Computed values

Au2 Cd1 Ge1 S4 (Pmn21, orthorhombic), -0.8% (100) biaxial strain / DFT (r2SCAN) / elastic strain energy 0.575 meV/atom / ⟨σ_∥⟩ (tension positive) -0.414 GPa
CuC2N3 (Pnma), at 12 GPa / MACE-MPA-0 (machine-learned potential) / cell volume per atom 9.5 Å3/atom
F6 Pd1 Sn1 (R-3m, rhombohedral) / PET-MAD-S 1.6 (machine-learned potential) / ΔH_f -1.82 eV per atom
Sc2Cu6Ge (C2/m), +3% uniaxial strain along [100] / DFT (r2SCAN) / maximum first-shell bond length around scandium 3.420 angstrom / ⟨ε_⊥⟩ -1.151 %
LiS (P63/mmc), +1.5% biaxial strain in the (0001) plane / TPSS / m_e* 0.54 m_e
fluorite-type PtSn2, +0.75% (111) biaxial strain / LDA+SOC / DOS within ~0.2 eV of E_F 0.380 states/eV per atom / mean Fermi velocity ⟨v_F⟩ 8.087 10⁵ m/s
Se1 Te1 W1 (P1, triclinic) / r²SCAN+D3(BJ) / ρ 9.017 g/cc / mean NN distance 2.609 angstrom / unit-cell parameter a 6.773 angstrom / length of lattice vector b 6.981 angstrom / c-axis lattice parameter 7.633 angstrom
Ba1 Fe1 La1 Mg2 (Imma, orthorhombic), ordered, space group Imma / LAK / DOS within ~0.4 eV of E_F 0.677 states/eV per atom
Bi1 Li1 O6 Sc2 (R3, rhombohedral), -0.75% (0001) biaxial strain / DFT (r2SCAN) (remark: doubtful) / m_e* 0.79 m_e
Al5 Co2 Ni2 Pt1 (P4mm, tetragonal) / AM05+SOC / DOS within ~0.2 eV of E_F 0.519 states/eV per atom
Fe1 Ru2 Ti3 (P4/mmm, tetragonal), under 12 GPa / DFT-PBEsol / cell volume per atom 12.9 Å3/atom
AlTi2BiO6 (I4mm) / DFT-PBEsol (remark: doubtful) / cell volume per atom 13.1 Å3/atom
Pb4 S3 Se2 Zn1 (I4mm, tetragonal) / DFT-PBEsol / cell volume per atom 25.1 Å3/atom
Cl6 Hf2 Na1 (P-31m, trigonal) / DFT (r2SCAN) / unit-cell parameter a 6.018 angstrom / c-axis lattice parameter 6.939 angstrom / ρ 4.522 g/cc / mean NN distance 2.566 angstrom
Ag1 Ba1 La1 S3 (Cmcm, orthorhombic) / r²SCAN-L / ΔH_f -1.89 eV per atom
Pt5Ni2 (I4/mmm), +0.5% uniaxial strain along [110] / hybrid DFT (HSE06) / calculated VBM–CBM gap 0.00 eV